Computed values

Formula; Space group; Case; Method; Cleaving energy [J/m^2]
r-BN; -; ultrathin sheet, 3-layer slab; vdW-DF2; 0.45
2H-SnS2; P-3m1; ultrathin sheet, 1-layer slab; PBE+D3(BJ); 0.32